First-principles data

According to r²SCAN with HSE06 band edges, Si(B) in Al2B2CaO7 (R-3c) has a no. of unpaired e⁻ (charge +1) of 0.00, a no. of unpaired e⁻ (charge 0) of 1 and a no. of unpaired e⁻ (charge -1) of 0.00.
According to r²SCAN with HSE06 band edges, O vacancy in BaBi2O6 (P-31m) has a no. of unpaired e⁻ (charge +2) of 0.00, a no. of unpaired e⁻ (charge +1) of 1, a no. of unpaired e⁻ (charge 0) of 0.00 and a no. of unpaired e⁻ (charge -1) of 1.
At the r²SCAN with HSE06 band edges level, V(Ta) in half-Heusler RuSbTa shows a no. of unpaired e⁻ (charge +1) of 0.00, a no. of unpaired e⁻ (charge 0) of 1, a no. of unpaired e⁻ (charge -1) of 2, a no. of unpaired e⁻ (charge -2) of 3 and a no. of unpaired e⁻ (charge -3) of 2.
At the r²SCAN with HSE06 band edges level, O(i) in double perovskite tricalcium tungstate (remark: further charges may be stable) shows a no. of unpaired e⁻ (charge +2) of 0.00, a no. of unpaired e⁻ (charge +1) of 1, a no. of unpaired e⁻ (charge 0) of 0.00 and a no. of unpaired e⁻ (charge -2) of 0.00.
According to r²SCAN with HSE06 band edges, Al(In) in indium trifluoride (InF3) (R-3c) has a no. of unpaired e⁻ (charge +1) of 1 and a no. of unpaired e⁻ (charge 0) of 0.00.
According to r²SCAN with HSE06 band edges, Cl(O) in tetragonal lanthanum oxide fluoride has a no. of unpaired e⁻ (charge +1) of 0.00, a no. of unpaired e⁻ (charge 0) of 1 and a no. of unpaired e⁻ (charge -1) of 0.00.
At the r²SCAN with HSE06 band edges level, N(i) in BeLiN (P21/c) shows a no. of unpaired e⁻ (charge +2) of 1, a no. of unpaired e⁻ (charge +1) of 2, a no. of unpaired e⁻ (charge 0) of 1, a no. of unpaired e⁻ (charge -1) of 0.00 and a no. of unpaired e⁻ (charge -3) of 0.00.
At the r²SCAN with HSE06 band edges level, As(Nb) in AsNbO5 (P4/n) (remark: further charges may be stable) shows a no. of unpaired e⁻ (charge +2) of 0.00, a no. of unpaired e⁻ (charge +1) of 1, a no. of unpaired e⁻ (charge 0) of 0.00 and a no. of unpaired e⁻ (charge -2) of 0.00.
At the r²SCAN with HSE06 band edges level, N on Se's site in PtGeSe (Pca21) shows a no. of unpaired e⁻ (charge 0) of 1 and a no. of unpaired e⁻ (charge -1) of 0.00.
According to r²SCAN with HSE06 band edges, N(S) in CdCu2S2Se2Sn (C2) has a no. of unpaired e⁻ (charge 0) of 1 and a no. of unpaired e⁻ (charge -1) of 0.00.
According to r²SCAN with HSE06 band edges, Zr(La) in AgLa3Se7Si (P63) has a no. of unpaired e⁻ (charge +1) of 0.00 and a no. of unpaired e⁻ (charge 0) of 1.
According to r²SCAN+rVV10 with HSE06 band edges, C(O) in AgVO3·H2O (Pnma) (Wyckoff 4c, x = 0.12, y = 0.25, z = 0.95) has a no. of unpaired e⁻ (charge +2) of 0.00, a no. of unpaired e⁻ (charge +1) of 1, a no. of unpaired e⁻ (charge 0) of 2, a no. of unpaired e⁻ (charge -1) of 1 and a no. of unpaired e⁻ (charge -2) of 0.00.